Calculated properties

Task: estimate the PBEsol on rescaled r²SCAN geometries result for a freestanding [111]-oriented nanowire, 0.77 nm in diameter, of Nb₃Al (triniobium aluminide) [Pm-3n, #223] (wire stoichiometry Al₆Nb₁₈, 24 atoms in the 1D unit cell, temperature 300 K, axial current flow) (remark: not checked against measurements; functionals differ widely on its moments; very sensitive to the Fermi level).
Answer: ballistic conductance 5.40 G₀, ballistic conductance per cross-sectional area 0.906 ×10¹⁵ S/m², ratio to the bulk's ballistic conductance per area 0.902 and ratio to the bulk's conductivity (at the same constant relaxation time) 0.858